Compound & Case & Functional & Hirshfeld charge on the Ir in the product [e] \\
\hline
gas-phase oxidative-addition reaction [Ir(acac)(CO)$_2$] + PH$_3$ → [IrH(acac)(PH$_2$)(CO)$_2$] & acac: acetylacetonate & ωB97X-D3(BJ) & 0.17 \\